Computed values

Compound	System	Functional	Remark	Shortest distance from the molecule's Cl to the surface's H [Å]	Shortest distance from the molecule's Mo to the surface's O [Å]	Height of the precursor's Mo above the undisturbed layer's top heavy atom [Å]	Net Bader charge of the adsorbed molecule [e]
amorphous Al2O3 with 7.2 OH/nm²	MoCl5 adsorbed on a full inhibitor layer of iodoethane (bound by EtI + H* → C2H5* + HI; 4.5 per nm²), 1.11 nm² cell	r2SCAN+rVV10	one patch of a glass that a learned potential made; the slab has a lower form	1.94	2.04	-0.8	-0.33